Task: estimate the DFT (r2SCAN) result for Lu3SeS2 (P-3m1, No. 164).
Answer: ρ_calc 9.16 g/cc, E_hull (compound itself excluded from the hull) 17 meV/atom, crystal binding energy relative to isolated atoms 5.54 eV atom⁻¹ and D(E_F) 0.44 per eV per atom

Task: estimate the hybrid DFT (HSE06) result for Ag2ZnIn2S5 (C2).
Answer: computed minimum direct band gap 1.59 eV, computed band gap with SOC 1.58 eV, ρ_calc 4.69 g/cc and E_hull (compound itself excluded from the hull) 20 meV/atom

Q: What does hybrid DFT (HSE06) give for RbScO2 (R-3m, No. 166)?
A: The computed E_gap is 4.92 eV.

Task: estimate the DFT (r2SCAN) result for LaPtAl3 (I4mm, No. 107).
Answer: modulus of rigidity (G) 49 GPa and tensile modulus 126 GPa